Calculated properties

compound	space group	system	method	surface formation energy [J/m²]
FePd	R-3m	(11-20) surface, 5.3 Å film	PBEsol	2.0